monoclinic Rb2Sn3Br8 (#12) by r2SCAN with spin–orbit coupling → valence-band spin-splitting energy 0.00 meV, spin-splitting coefficient α_VB 0.00 eV Å, conduction-band spin splitting Δ_c 0.00 meV, spin-splitting parameter α of the conduction band 0.00 eV Å
monoclinic CaSbO2Br (#11) by r2SCAN with spin–orbit coupling → valence-band spin-splitting energy 0.00 meV, spin-splitting coefficient α_VB 0.00 eV Å, conduction-band spin splitting Δ_c 0.00 meV, spin-splitting parameter α of the conduction band 0.00 eV Å
monoclinic Tl5InCl6 (#12) by r2SCAN with spin–orbit coupling → valence-band spin-splitting energy 0.00 meV, spin-splitting coefficient α_VB 0.00 eV Å, conduction-band spin splitting Δ_c 0.00 meV, spin-splitting parameter α of the conduction band 0.00 eV Å
monoclinic silver dimolybdate (#12) by r2SCAN with spin–orbit coupling → valence-band spin-splitting energy 0.00 meV, spin-splitting coefficient α_VB 0.00 eV Å, conduction-band spin splitting Δ_c 0.00 meV, spin-splitting parameter α of the conduction band 0.00 eV Å